{"compound": "Co4IrPd4", "space_group": "P63/mmc", "method": "DFT (r2SCAN)", "density [g/cm³]": 11.86, "energy above competing phases [meV/atom]": 37, "cohesive energy [eV/atom]": 4.69, "states at Fermi level [per eV per atom]": 0.61}